Calculated properties

When Ca2Pd2Pt4P (space group I4/mmm) is calculated with r2SCAN meta-GGA, the resistivity times mean free path along worst axis is 23.8 ×10⁻¹⁶ Ω m². When Cs3LaBi2S6 (space group C2/m) is calculated with r2SCAN+rVV10, the hole mass (at 8° from a) is 1.1 m_e, the hole mass (along b) is 1.3 m_e and the hole mass (at 8° from the normal to the ab plane) is 7.6 m_e. We ran r2SCAN meta-GGA on LiLaGe2 (space group Pnma) and found that its mean interband ε2 from 800 to 2500 nm is 18. We ran r2SCAN meta-GGA on Sr2Co12P7 (space group P-6) and found that its states at the Fermi level per eV per atom of its element (Sr 4d) is 0.14, its states at the Fermi level per eV per atom of its element (Co 3d) is 0.32 and its states at the Fermi level per eV per atom of its element (P 3p) is 0.10.